DFT results

According to r2SCAN, GaPt3Ca2 (space group R-3m, no. 166) has an elastic stiffness C11 of 228 GPa, an elastic stiffness C12 of 76.3 GPa, an elastic stiffness C13 of 77.6 GPa, an elastic stiffness C33 of 220 GPa, an elastic stiffness C44 of 31.8 GPa and an elastic stiffness C14 of 5.0 GPa.

At the r2SCAN level, IrF4 (space group P212121) shows an elastic stiffness C44 of 43.3 GPa, an elastic stiffness C55 of 32.2 GPa and an elastic stiffness C66 of 22.0 GPa.